Relaxed structures from a DFT study of interstitial H in amorphous In-Si oxide (In:Si = 5:1)

They can include metastable forms and reference structures, such as a clean host or a free molecule. Learned potentials proposed many of the starting structures, and made any amorphous part.

A periodic cell (HIn50O95Si10, charge +1), relaxed in r2SCAN:
156
Lattice="12.6234 0 0 0 12.6234 0 0 0 12.6234" pbc="T T T"
Si 11.332 4.978 0.129
O 10.264 6.162 0.091
O 11.912 8.155 0.073
O 8.245 7.87 0.22
O 5.431 3.82 0.944
O 2.717 4.92 0.938
O 3.89 10.828 0.853
In 3.226 6.947 1.036
Si 5.49 10.996 1.107
O 3.683 1.461 1.201
O 10.805 10.203 1.316
O 6.369 9.667 1.401
In 8.567 9.706 1.375
O 11.069 1.108 1.516
O 11.588 4.351 1.58
O 6.005 6.349 1.553
O 0.998 10.269 1.57
In 12.24 11.949 1.617
In 8.971 6.47 1.694
O 7.943 0.985 1.76
O 7.915 4.578 1.912
Si 6.313 4.812 1.905
In 12.319 8.63 2.082
In 3.727 3.274 2.203
O 5.592 12.063 2.349
In 0.757 4.976 2.395
O 1.34 7.018 2.517
In 3.545 12.531 2.613
O 3.972 7.789 2.748
O 1.469 0.193 2.81
O 10.929 7.069 2.77
In 6.018 8.111 2.946
In 7.344 2.421 3.001
O 8.225 8.007 2.96
O 1.889 3.44 3.067
O 8.715 10.921 3.087
O 5.786 4.061 3.332
In 10.621 1.509 3.398
O 11.731 12.129 3.641
O 9.185 3.008 3.91
O 3.247 10.836 3.878
In 7.026 11.752 3.851
O 12.249 9.53 4.015
O 3.708 1.531 4.054
O 5.851 9.96 4.079
Si 11.034 6.323 4.204
In 1.072 11.193 4.247
In 1.536 1.837 4.342
O 12.205 5.22 4.299
O 9.487 5.606 4.294
In 2.7 7.308 4.266
In 10.305 10.819 4.414
O 6.757 1.14 4.63
O 6.443 6.825 4.632
O 12.045 2.27 4.774
Si 4.443 10.256 4.847
O 9.735 0.467 4.995
O 3.587 5.494 5.03
Si 9.136 4.152 5.051
In 8.347 7.521 5.069
In 5.79 5.065 5.415
O 4.031 8.782 5.415
O 10.993 7.319 5.485
O 9.107 9.405 5.634
O 1.047 0.256 5.712
O 7.668 4.108 5.739
In 4.868 1.348 5.784
O 1.766 3.496 5.829
O 4.742 11.479 5.901
O 1.579 7.447 5.962
In 12.577 8.799 5.96
O 7.558 11.44 6.009
In 12.282 3.987 6.126
Si 3.102 4.348 6.115
O 1.603 10.161 6.104
In 11.597 0.674 6.228
O 4.512 3.464 6.153
O 11.401 11.096 6.225
O 10.101 4.053 6.343
In 8.249 0.765 6.383
Si 8.019 10.039 6.685
O 6.744 9.08 6.858
O 8.593 6.804 7.037
In 3.058 8.535 7.184
In 2.015 11.885 7.278
O 3.563 0.729 7.353
O 6.438 0.951 7.394
O 12.284 5.61 7.467
O 12.265 2.355 7.562
O 2.922 5.009 7.603
O 6.314 5.499 7.65
O 9.954 0.443 7.68
In 10.618 6.848 7.72
In 8.35 4.716 7.887
O 11.591 8.742 7.873
In 5.363 11.644 7.915
O 8.717 10.299 8.14
In 6.658 7.57 8.235
O 3.455 10.487 8.191
In 10.755 10.805 8.154
O 4.538 7.447 8.552
O 0.496 11.135 8.573
In 1.202 5.806 8.759
O 1.932 7.911 8.787
In 4.6 5.195 8.875
Si 0.25 2.355 9.064
O 8.408 2.962 9.102
O 1.452 1.198 9.156
In 3.469 1.776 9.204
O 5.081 3.13 9.234
H 3.273 10.23 9.153
O 9.649 5.788 9.254
In 6.684 1.619 9.42
In 0.405 9.111 9.403
O 5.998 10.46 9.524
O 0.835 3.768 9.589
O 4.921 0.349 9.688
In 9.809 0.842 9.713
O 11.799 1.641 10.084
O 10.855 11.61 10.111
O 7.913 12.602 10.102
O 7.287 7.951 10.186
In 7.964 10.204 10.239
O 2.66 5.7 10.269
O 12.532 7.198 10.274
In 3.499 7.689 10.445
O 9.86 8.959 10.396
In 0.416 12.204 10.376
O 3.223 9.757 10.656
O 5.277 5.462 10.834
In 9.218 7.028 10.947
In 4.586 11.349 10.94
O 3.282 2.668 11.208
In 8.707 3.571 11.193
O 0.293 10.172 11.193
O 2.536 12.156 11.344
O 6.898 2.301 11.472
In 5.214 3.51 11.501
In 1.881 4.278 11.582
O 7.928 5.4 11.602
O 9.525 1.611 11.672
O 10.821 3.892 11.678
Si 0.293 7.258 11.844
In 10.829 10.092 11.823
In 6.412 6.903 11.958
O 1.823 7.782 12.162
O 4.543 7.76 12.248
O 8.716 10.904 12.187
O 0.194 5.657 12.313
O 0.158 0.179 12.365
In 7.872 0.392 12.368
In 11.544 1.993 12.351
In 2.09 10.183 12.424
O 6.056 11.753 12.386
In 2.166 1.232 12.484
O 0.843 2.821 12.595

A periodic cell (HIn50O95Si10, charge +1), relaxed in HSE06:
156
Lattice="12.6234 0 0 0 12.6234 0 0 0 12.6234" pbc="T T T"
Si 11.335 4.997 0.121
O 10.266 6.178 0.078
O 11.929 8.156 0.09
O 8.23 7.875 0.218
O 2.712 4.932 0.893
O 3.876 10.826 0.865
O 5.431 3.82 0.951
In 3.221 6.951 1.031
Si 5.47 11.004 1.122
O 3.62 1.448 1.226
O 10.786 10.212 1.293
O 6.359 9.683 1.412
In 8.548 9.724 1.364
O 11.102 1.143 1.54
O 0.97 10.279 1.536
O 11.614 4.382 1.569
O 6 6.329 1.557
In 12.232 11.958 1.621
O 7.917 1.015 1.713
In 8.974 6.493 1.678
O 7.954 4.613 1.835
Si 6.354 4.8 1.9
In 3.659 3.319 2.059
In 12.312 8.649 2.088
In 0.741 4.988 2.44
O 5.572 12.06 2.371
O 1.355 7.002 2.537
O 3.977 7.767 2.741
In 3.53 12.531 2.653
O 1.458 0.182 2.847
O 10.932 7.079 2.779
In 6.017 8.093 2.932
In 7.336 2.376 3.023
O 8.213 8.002 2.958
O 1.913 3.46 3.071
O 8.697 10.915 3.098
O 5.896 4.04 3.333
In 10.639 1.53 3.416
O 11.707 12.123 3.631
O 9.172 3.02 3.9
O 3.231 10.834 3.907
In 6.997 11.705 3.872
O 12.256 9.542 4.018
O 3.678 1.463 4.124
O 5.825 9.935 4.075
Si 11.028 6.325 4.207
O 12.19 5.214 4.303
O 9.488 5.615 4.305
In 2.728 7.293 4.269
In 1.045 11.216 4.278
In 1.553 1.842 4.355
In 10.287 10.841 4.424
O 6.754 1.098 4.64
O 6.432 6.816 4.628
O 12.067 2.273 4.779
Si 4.43 10.245 4.858
O 9.742 0.504 5.004
O 3.614 5.49 5.037
Si 9.145 4.156 5.052
In 8.319 7.521 5.069
In 5.813 5.045 5.399
O 4.022 8.776 5.43
O 11.028 7.315 5.487
O 9.127 9.387 5.63
O 1.033 0.266 5.738
In 4.868 1.331 5.805
O 1.777 3.513 5.823
O 7.689 4.115 5.763
In 12.599 8.774 5.94
O 4.767 11.448 5.918
O 1.606 7.453 5.952
O 7.587 11.411 6.003
O 4.525 3.455 6.143
In 12.291 3.991 6.134
Si 3.121 4.347 6.114
O 1.578 10.167 6.11
In 11.586 0.698 6.243
O 11.374 11.141 6.228
O 10.123 4.046 6.326
In 8.246 0.732 6.387
Si 8.045 10.016 6.687
O 6.791 9.034 6.849
O 8.618 6.785 7.01
In 3.067 8.522 7.193
In 2.005 11.873 7.278
O 3.577 0.683 7.386
O 6.44 0.931 7.398
O 12.301 5.616 7.467
O 12.279 2.359 7.569
O 2.941 5.003 7.602
O 9.938 0.473 7.689
O 6.322 5.51 7.655
In 10.632 6.854 7.696
In 8.361 4.737 7.888
O 11.608 8.75 7.855
In 5.328 11.664 7.937
O 8.733 10.292 8.14
In 10.764 10.803 8.143
In 6.647 7.561 8.242
O 3.443 10.47 8.197
O 4.535 7.442 8.564
O 0.503 11.145 8.585
In 1.215 5.81 8.752
O 1.933 7.917 8.785
In 4.613 5.185 8.867
Si 0.249 2.36 9.074
O 8.381 3.004 9.106
O 1.458 1.22 9.186
In 3.473 1.756 9.227
O 5.061 3.115 9.226
O 9.662 5.824 9.231
H 3.27 10.22 9.153
In 6.687 1.634 9.41
In 0.409 9.118 9.391
O 6.008 10.485 9.522
O 0.821 3.779 9.589
O 4.925 0.352 9.716
In 9.81 0.824 9.723
O 7.908 0.005 10.105
O 11.795 1.636 10.08
O 10.854 11.599 10.093
O 7.279 7.95 10.177
In 7.962 10.19 10.237
O 2.652 5.703 10.263
O 12.544 7.231 10.277
In 3.493 7.686 10.447
O 9.842 8.959 10.416
In 0.4 12.204 10.38
O 3.243 9.753 10.679
O 5.287 5.441 10.816
In 9.213 7.028 10.933
In 4.595 11.343 10.948
O 3.292 2.677 11.227
In 8.703 3.57 11.191
O 0.286 10.17 11.179
O 2.527 12.152 11.341
O 6.895 2.317 11.457
In 5.22 3.511 11.493
In 1.864 4.276 11.557
O 7.936 5.409 11.552
O 9.525 1.613 11.662
O 10.806 3.891 11.702
Si 0.3 7.269 11.844
In 10.828 10.083 11.818
In 6.417 6.88 11.949
O 4.545 7.709 12.234
O 1.829 7.785 12.17
O 8.693 10.906 12.171
In 7.856 0.4 12.35
O 0.19 5.662 12.279
O 0.141 0.178 12.362
In 11.536 1.998 12.357
In 2.081 10.198 12.415
O 6.031 11.764 12.403
In 2.155 1.223 12.46
O 0.845 2.808 12.56

A periodic cell (HIn50O95Si10, charge -1), relaxed in r2SCAN:
156
Lattice="12.6234 0 0 0 12.6234 0 0 0 12.6234" pbc="T T T"
O 11.96 8.153 0.089
In 2.122 9.871 0.095
Si 11.288 4.955 0.203
O 10.28 6.191 0.194
O 8.277 7.955 0.156
O 5.297 4.045 0.841
O 3.812 11.127 0.825
O 2.578 4.974 0.981
In 3.128 7.013 1.084
Si 5.44 11.072 1.054
O 3.693 1.566 1.252
O 6.252 9.685 1.349
O 10.768 10.203 1.294
H 2.909 8.827 1.392
In 8.524 9.74 1.355
O 11.063 1.114 1.496
O 11.602 4.324 1.635
O 6.444 6.351 1.559
In 8.801 6.465 1.623
In 12.208 11.961 1.598
O 7.945 0.9 1.704
O 0.892 10.305 1.756
O 7.867 4.278 1.908
Si 6.318 4.767 1.879
In 12.232 8.614 2.14
In 3.689 3.41 2.195
O 5.611 12.094 2.33
In 0.756 4.994 2.444
O 1.292 7.044 2.65
In 3.561 12.592 2.633
O 1.476 0.234 2.826
O 10.905 7.05 2.788
O 4.17 7.195 2.881
O 8.242 8.032 2.95
In 6.04 8.076 2.947
In 7.438 2.368 2.951
O 1.894 3.47 3.149
O 8.701 10.906 3.098
O 5.66 4.091 3.271
In 10.699 1.507 3.41
O 11.727 12.128 3.63
O 3.261 10.813 3.816
O 9.249 2.981 3.924
In 7.003 11.737 3.853
O 5.852 9.912 4.024
O 3.707 1.5 4.129
O 12.131 9.518 4.066
Si 11.007 6.301 4.21
In 1.057 11.172 4.184
O 12.171 5.192 4.325
O 9.456 5.588 4.28
In 2.739 7.266 4.341
In 1.566 1.821 4.388
In 10.298 10.824 4.437
O 6.798 1.145 4.591
O 6.502 6.806 4.654
O 12.071 2.267 4.802
Si 4.453 10.259 4.795
O 9.772 0.472 4.995
Si 9.12 4.135 5.045
O 3.574 5.439 5.089
In 8.386 7.51 5.082
In 5.764 5.05 5.368
O 4.021 8.806 5.404
O 10.977 7.275 5.509
O 1.046 0.238 5.739
O 7.635 4.069 5.681
O 9.149 9.376 5.652
In 4.899 1.326 5.819
O 4.86 11.521 5.762
O 1.755 3.45 5.889
O 1.629 7.456 6.047
In 12.592 8.762 5.969
O 1.561 10.162 6.012
O 7.629 11.419 5.978
In 12.263 3.99 6.141
O 4.527 3.431 6.18
Si 3.104 4.285 6.155
In 11.614 0.666 6.265
O 11.376 11.116 6.26
In 8.277 0.758 6.363
O 10.06 4.077 6.358
Si 8.058 10.027 6.688
O 6.78 9.067 6.839
O 8.616 6.796 7.069
In 3.107 8.632 7.258
In 2.051 11.823 7.267
O 3.617 0.669 7.389
O 6.477 0.937 7.353
O 12.296 5.61 7.48
O 12.14 2.411 7.585
O 2.915 4.966 7.623
O 6.305 5.488 7.597
O 9.955 0.456 7.695
In 10.642 6.848 7.78
In 8.342 4.731 7.877
O 11.644 8.724 7.899
In 5.298 11.584 7.872
O 8.752 10.287 8.143
O 3.483 10.518 8.118
In 6.641 7.561 8.225
In 10.805 10.761 8.194
O 4.544 7.43 8.557
O 0.505 11.083 8.587
In 4.609 5.113 8.839
In 1.241 5.792 8.753
O 1.947 7.876 8.83
O 1.386 1.225 8.987
Si 0.214 2.381 9.048
O 8.369 3.008 9.114
O 5.013 3.018 9.229
O 9.65 5.773 9.294
In 3.432 1.552 9.362
In 6.692 1.605 9.376
In 0.477 9.115 9.48
O 6.013 10.36 9.472
O 0.785 3.789 9.606
O 5.058 0.27 9.661
In 9.845 0.807 9.726
O 11.81 1.655 10.111
O 10.931 11.607 10.141
O 7.941 12.589 10.07
O 2.747 5.625 10.245
O 12.408 7.185 10.238
O 7.346 7.905 10.155
In 7.956 10.192 10.228
In 3.493 7.681 10.445
O 9.901 8.975 10.38
In 0.552 12.184 10.378
O 5.536 5.362 10.661
In 4.506 11.252 10.808
O 3.191 9.698 10.941
O 2.659 12.524 10.946
In 9.277 7.044 10.966
In 8.675 3.556 11.208
O 3.27 2.715 11.25
O 0.387 10.184 11.291
In 5.207 3.487 11.444
O 6.897 2.286 11.473
In 1.857 4.295 11.596
O 9.529 1.585 11.661
O 10.745 3.877 11.766
O 8.036 5.413 11.781
Si 0.222 7.19 11.796
In 10.864 10.101 11.816
In 6.457 6.851 11.885
O 1.779 7.587 11.995
O 4.562 7.501 12.229
O 8.711 10.905 12.157
In 7.848 0.361 12.314
In 11.567 1.976 12.322
O 0.112 5.602 12.273
O 6.019 11.738 12.298
O 0.272 0.165 12.382
In 2.218 1.235 12.509
O 0.845 2.809 12.598

A periodic cell (HIn50O95Si10, charge -1), relaxed in HSE06:
156
Lattice="12.6234 0 0 0 12.6234 0 0 0 12.6234" pbc="T T T"
O 8.282 8.042 0.147
O 11.982 8.15 0.126
In 2.135 9.881 0.099
Si 11.273 4.979 0.214
O 10.25 6.207 0.195
O 5.161 4.207 0.782
O 3.79 11.129 0.883
O 2.488 5.012 0.994
In 3.128 7.015 1.084
Si 5.418 11.1 1.086
O 10.748 10.25 1.232
O 3.637 1.602 1.298
In 8.501 9.882 1.318
H 2.88 8.817 1.404
O 6.266 9.734 1.379
O 11.099 1.162 1.517
O 7.989 0.59 1.62
O 6.733 6.204 1.636
In 12.179 11.97 1.58
O 7.657 3.785 1.731
O 11.617 4.393 1.651
In 8.903 6.712 1.652
O 0.872 10.328 1.725
Si 6.31 4.639 1.855
In 3.646 3.483 2.163
In 12.264 8.642 2.157
O 5.58 12.11 2.371
In 0.759 5.018 2.479
O 1.301 7.065 2.712
In 3.54 12.609 2.666
O 10.895 7.093 2.798
O 4.208 7.197 2.849
O 1.466 0.249 2.872
In 7.561 2.08 2.854
In 6.071 8.05 2.951
O 8.229 8.122 3.014
O 1.893 3.488 3.176
O 5.513 4.184 3.235
O 8.702 10.877 3.151
In 10.779 1.529 3.438
O 11.713 12.12 3.609
O 3.239 10.829 3.85
O 9.265 2.978 3.863
In 6.972 11.649 3.883
O 5.81 9.88 4.027
O 12.116 9.532 4.073
O 3.687 1.45 4.203
O 9.44 5.592 4.237
Si 10.986 6.302 4.204
In 1.024 11.217 4.205
O 12.149 5.199 4.322
In 2.784 7.276 4.338
In 1.587 1.838 4.428
In 10.297 10.849 4.471
O 6.826 1.077 4.556
O 6.492 6.828 4.689
O 12.1 2.287 4.835
Si 4.427 10.257 4.808
O 9.788 0.509 4.989
Si 9.108 4.124 4.989
O 3.588 5.471 5.12
In 8.364 7.53 5.114
In 5.765 5.027 5.283
O 4.003 8.807 5.418
O 10.989 7.267 5.503
O 7.631 4.07 5.628
O 9.186 9.371 5.691
O 1.021 0.262 5.775
In 4.893 1.326 5.847
O 4.882 11.497 5.779
O 1.76 3.491 5.901
In 0.006 8.72 5.936
O 1.673 7.467 6.048
O 1.515 10.18 5.982
O 7.646 11.395 6.001
In 12.264 4.012 6.149
O 4.528 3.441 6.168
Si 3.117 4.307 6.166
In 8.27 0.742 6.34
In 11.595 0.711 6.307
O 10.051 4.078 6.306
O 11.343 11.19 6.289
Si 8.091 10.017 6.719
O 6.838 9.031 6.864
O 8.649 6.78 7.055
In 2.044 11.792 7.246
O 6.465 0.949 7.322
In 3.153 8.582 7.287
O 3.596 0.641 7.409
O 12.325 5.627 7.478
O 12.164 2.438 7.599
O 2.938 4.97 7.642
O 6.341 5.478 7.599
O 9.915 0.557 7.683
In 10.669 6.861 7.76
In 8.377 4.734 7.855
O 11.689 8.725 7.871
In 5.268 11.588 7.884
O 3.473 10.487 8.089
In 6.656 7.518 8.222
O 8.783 10.297 8.168
In 10.843 10.725 8.197
O 4.568 7.416 8.581
O 0.536 11.077 8.604
In 4.647 5.093 8.816
In 1.262 5.787 8.762
O 1.979 7.86 8.85
O 1.369 1.247 9.063
Si 0.199 2.402 9.076
O 8.325 3.057 9.118
O 4.982 3.004 9.226
In 6.675 1.634 9.345
O 9.688 5.799 9.256
In 3.419 1.537 9.377
In 0.521 9.112 9.468
O 6.021 10.384 9.467
O 0.766 3.813 9.621
O 5.048 0.269 9.655
In 9.839 0.796 9.715
O 7.919 0.018 10.029
O 11.767 1.692 10.11
O 7.348 7.897 10.146
O 10.947 11.607 10.111
O 12.42 7.235 10.248
In 7.948 10.118 10.206
O 2.737 5.619 10.268
O 9.917 8.949 10.368
In 0.567 12.175 10.389
In 3.521 7.644 10.479
O 5.523 5.357 10.644
In 4.52 11.251 10.812
In 9.286 7.032 10.932
O 3.252 9.667 10.984
O 2.664 12.506 10.984
In 8.645 3.534 11.225
O 3.256 2.717 11.257
O 0.4 10.172 11.278
In 5.182 3.495 11.438
O 6.861 2.295 11.458
O 9.515 1.583 11.64
In 1.829 4.296 11.599
O 8.054 5.427 11.682
O 10.7 3.877 11.825
Si 0.229 7.205 11.802
In 10.874 10.085 11.781
In 6.488 6.801 11.89
O 1.789 7.581 12.004
O 8.691 10.897 12.065
In 7.821 0.334 12.219
O 0.075 5.611 12.231
In 11.547 1.982 12.314
O 4.606 7.447 12.265
O 5.967 11.748 12.312
O 0.254 0.173 12.371
In 2.21 1.248 12.513
O 0.828 2.802 12.575

A periodic cell (HIn50O95Si10, charge +1), relaxed in r2SCAN:
156
Lattice="12.6234 0 0 0 12.6234 0 0 0 12.6234" pbc="T T T"
O 11.901 8.104 0.099
Si 11.316 4.92 0.2
O 10.238 6.098 0.19
O 8.246 7.813 0.274
O 3.767 10.7 0.887
Si 5.374 10.887 0.925
O 5.371 3.83 0.959
O 2.666 4.894 0.965
O 3.624 1.449 1.134
In 3.196 6.918 1.094
O 6.34 9.638 1.337
O 10.782 10.163 1.329
In 8.567 9.655 1.38
O 10.986 1.063 1.546
O 11.619 4.323 1.65
O 6.102 6.34 1.609
O 0.944 10.25 1.606
In 12.207 11.925 1.643
O 7.78 0.855 1.783
In 8.943 6.431 1.783
O 7.886 4.458 1.913
Si 6.283 4.781 1.928
In 12.311 8.601 2.123
O 5.495 12.052 2.081
In 3.679 3.214 2.223
In 0.76 5 2.478
In 3.484 12.494 2.516
O 1.357 7.032 2.58
O 1.431 0.19 2.834
O 10.928 7.064 2.811
O 4.012 7.759 2.778
In 7.431 2.469 2.971
O 8.235 8.013 3.012
In 6.033 8.165 2.982
O 1.839 3.41 3.088
O 8.732 10.886 3.076
O 5.775 4.053 3.354
In 7.051 11.944 3.413
In 10.686 1.472 3.461
O 11.722 12.111 3.674
O 3.223 10.813 3.79
O 3.717 1.566 3.934
O 9.258 2.995 3.912
O 5.91 10.108 4.008
O 12.246 9.518 4.058
O 9.482 5.604 4.309
Si 11.019 6.343 4.259
In 2.764 7.383 4.335
In 1.075 11.186 4.275
In 1.546 1.818 4.383
O 12.193 5.243 4.372
O 6.792 1.113 4.54
In 10.295 10.806 4.452
O 6.449 6.852 4.667
O 12.047 2.243 4.846
Si 4.479 10.374 4.755
O 9.697 0.389 5.006
O 3.595 5.526 5.041
Si 9.15 4.143 5.052
In 8.327 7.593 5.145
In 5.812 5.063 5.399
O 4.117 8.921 5.421
O 10.955 7.364 5.522
O 1.055 0.243 5.746
In 4.875 1.406 5.67
O 7.672 4.071 5.698
O 8.994 9.548 5.667
O 4.711 11.698 5.692
O 1.774 3.519 5.84
O 1.673 7.5 6.029
In 0.012 8.786 5.999
O 4.523 3.487 6.114
Si 3.116 4.37 6.113
O 1.634 10.181 6.125
In 12.29 3.975 6.168
In 11.605 0.635 6.295
O 11.413 11.068 6.258
In 8.208 0.705 6.366
O 10.091 4.035 6.368
O 7.315 11.433 6.594
O 6.793 8.904 6.924
Si 7.974 9.989 6.871
O 8.648 6.747 7.054
O 3.525 0.888 7.25
O 6.428 1.184 7.308
In 3.195 8.732 7.254
In 2.106 11.892 7.303
O 12.295 5.619 7.477
O 12.24 2.344 7.595
O 2.963 4.99 7.622
O 9.932 0.384 7.692
O 6.377 5.387 7.681
In 5.402 11.776 7.703
In 10.654 6.869 7.8
In 8.436 4.618 7.891
O 11.685 8.722 7.931
O 3.643 10.657 8.148
In 10.806 10.739 8.188
In 6.819 7.377 8.282
O 8.813 10.046 8.273
O 4.677 7.483 8.639
O 0.529 11.134 8.582
In 1.242 5.816 8.742
O 2.041 7.869 8.747
In 4.632 5.192 8.894
In 3.47 1.813 9.131
Si 0.229 2.349 9.098
O 1.447 1.215 9.188
O 8.446 2.906 9.159
H 5.664 9.523 9.179
O 5.097 3.131 9.269
O 9.645 5.777 9.287
In 6.676 1.619 9.392
In 0.597 9.128 9.419
O 6.039 10.382 9.427
O 4.934 0.315 9.543
O 0.785 3.781 9.601
In 9.773 0.783 9.724
O 11.768 1.608 10.099
O 10.832 11.556 10.138
O 7.854 12.527 10.056
O 7.29 7.939 10.246
O 2.672 5.658 10.277
O 12.605 7.212 10.269
In 8.041 10.106 10.315
In 0.393 12.186 10.383
In 3.516 7.618 10.488
O 9.878 8.863 10.509
In 4.332 11.279 10.627
O 3.109 9.629 10.727
O 5.288 5.438 10.861
In 9.232 6.948 11.036
O 3.247 2.657 11.163
O 0.287 10.146 11.208
In 8.665 3.495 11.26
O 2.464 12.128 11.3
O 6.839 2.229 11.49
In 5.169 3.479 11.518
In 1.837 4.261 11.59
O 7.914 5.344 11.634
O 9.455 1.516 11.697
O 10.754 3.825 11.779
Si 0.282 7.216 11.857
In 10.878 10.03 11.858
In 6.41 6.863 12.017
O 5.874 11.559 12.136
O 1.804 7.707 12.23
O 8.664 10.884 12.214
In 7.737 0.296 12.313
O 0.138 5.609 12.291
O 4.538 7.694 12.308
O 0.113 0.134 12.386
In 2.126 1.221 12.413
In 11.492 1.92 12.37
In 2.04 10.1 12.469
O 0.788 2.781 12.554

A periodic cell (HIn50O95Si10, charge +1), relaxed in HSE06:
156
Lattice="12.6234 0 0 0 12.6234 0 0 0 12.6234" pbc="T T T"
O 11.922 8.109 0.107
Si 11.32 4.939 0.197
O 10.242 6.117 0.192
O 8.234 7.819 0.268
O 3.755 10.691 0.894
Si 5.354 10.899 0.942
O 5.344 3.823 0.981
O 2.648 4.89 0.959
O 3.562 1.431 1.148
In 3.19 6.904 1.086
O 6.333 9.66 1.343
O 10.763 10.174 1.294
In 8.557 9.666 1.359
O 11.017 1.097 1.565
O 11.649 4.354 1.642
O 6.14 6.316 1.608
O 0.912 10.257 1.57
In 12.194 11.932 1.637
O 7.749 0.852 1.765
In 8.918 6.433 1.758
O 7.9 4.43 1.873
Si 6.301 4.757 1.929
In 12.304 8.614 2.128
O 5.46 12.055 2.104
In 3.639 3.204 2.189
In 0.765 5.008 2.498
In 3.457 12.495 2.543
O 1.372 7.027 2.597
O 10.93 7.074 2.814
O 4.033 7.716 2.765
O 1.414 0.183 2.872
In 7.449 2.454 2.975
O 8.225 7.996 3.006
In 6.037 8.162 2.976
O 1.839 3.416 3.102
O 8.714 10.869 3.077
O 5.841 4.037 3.364
In 7.041 11.942 3.389
In 10.7 1.476 3.478
O 11.694 12.099 3.655
O 3.207 10.823 3.812
O 3.703 1.563 3.949
O 9.258 2.998 3.925
O 5.896 10.103 3.997
O 12.242 9.527 4.062
O 9.487 5.608 4.309
Si 11.019 6.341 4.25
In 2.797 7.368 4.328
In 1.039 11.205 4.299
In 1.549 1.822 4.401
O 12.187 5.238 4.371
O 6.793 1.094 4.531
In 10.269 10.834 4.468
O 6.441 6.855 4.678
Si 4.475 10.379 4.753
O 12.05 2.244 4.863
O 9.684 0.402 5
Si 9.163 4.152 5.06
O 3.62 5.523 5.056
In 8.314 7.593 5.137
In 5.829 5.051 5.388
O 4.111 8.927 5.418
O 10.981 7.354 5.518
In 4.868 1.392 5.673
O 7.694 4.09 5.722
O 8.984 9.544 5.671
O 4.729 11.695 5.692
O 1.038 0.251 5.763
O 1.785 3.534 5.841
O 1.711 7.505 6.014
In 0.038 8.745 5.97
O 4.536 3.481 6.106
Si 3.135 4.368 6.12
O 1.598 10.181 6.114
In 12.303 3.987 6.176
In 11.59 0.666 6.321
O 11.375 11.127 6.267
In 8.196 0.687 6.363
O 10.11 4.055 6.367
O 7.318 11.422 6.63
Si 7.981 9.98 6.889
O 8.657 6.758 7.036
O 6.8 8.903 6.954
O 3.512 0.868 7.253
O 6.418 1.168 7.301
In 3.213 8.716 7.251
In 2.109 11.869 7.284
O 12.322 5.634 7.478
O 12.261 2.359 7.604
O 2.983 4.981 7.631
O 9.905 0.454 7.689
O 6.387 5.391 7.691
In 5.399 11.763 7.708
In 10.664 6.867 7.769
In 8.443 4.637 7.891
O 11.7 8.723 7.902
O 3.648 10.634 8.111
In 10.82 10.723 8.178
In 6.814 7.369 8.283
O 8.83 10.045 8.282
O 0.55 11.137 8.586
In 1.261 5.818 8.745
O 4.679 7.466 8.652
O 2.05 7.88 8.743
In 4.649 5.174 8.899
In 3.469 1.789 9.13
Si 0.225 2.363 9.116
O 1.445 1.24 9.232
O 8.41 2.952 9.165
H 5.671 9.526 9.215
O 5.076 3.107 9.264
O 9.654 5.81 9.262
In 6.673 1.632 9.377
In 0.6 9.13 9.396
O 4.93 0.3 9.536
O 6.047 10.383 9.455
O 0.773 3.799 9.61
In 9.772 0.767 9.727
O 11.754 1.615 10.094
O 10.841 11.547 10.109
O 7.847 12.566 10.055
O 7.296 7.922 10.237
O 2.672 5.666 10.286
O 0.002 7.24 10.269
In 8.046 10.069 10.318
In 0.389 12.185 10.377
In 3.517 7.624 10.483
O 9.874 8.855 10.53
In 4.346 11.293 10.657
O 3.155 9.632 10.756
O 5.319 5.389 10.851
In 9.236 6.941 11.028
O 3.248 2.659 11.171
O 0.295 10.14 11.183
In 8.657 3.49 11.256
O 2.458 12.124 11.301
O 6.834 2.236 11.484
In 5.162 3.457 11.527
In 1.83 4.262 11.584
O 7.94 5.348 11.626
O 9.454 1.519 11.689
O 10.734 3.83 11.809
In 10.901 10.011 11.847
Si 0.295 7.227 11.854
In 6.417 6.829 12.004
O 1.813 7.713 12.237
O 8.633 10.885 12.191
O 5.85 11.59 12.164
In 7.73 0.301 12.295
O 0.132 5.618 12.26
O 4.542 7.623 12.293
O 0.093 0.133 12.374
In 2.112 1.22 12.386
In 11.483 1.927 12.37
O 0.782 2.772 12.519
In 2.037 10.108 12.459
